Formula & Symmetry & Case & Method & Remark & Result \\
\hline
NpFe$_2$Si$_2$ & I4/mmm, tetragonal & - & LDA & - & DOS within ~0.4 eV of E$_F$ 1.804 states/eV per atom; spin polarization near the Fermi level 62.69 %; maximum atom-resolved spin moment 3.014 Bohr magnetons \\
Ti$_2$CoNiSi$_2$ & Pmc2$_1$, orthorhombic & neutral nickel vacancy defect, 24-site supercell, all Δμ = 0 relative to the elemental phases & r²SCAN & - & defect formation energy 2.57 eV \\
Hf2SnGeO8 & P2/m & neutral Ge-on-Hf antisite, 24-atom cell, from the pure elements & HSE06 & doubtful: it includes the strain energy of another functional's geometry & defect formation energy 6.34 eV \\
CaCu4Zn4 & I4/m & (101) surface, 15.1 Å film & r²SCAN & - & DOS within ~0.2 eV of E$_F$ 0.384 states/eV per atom \\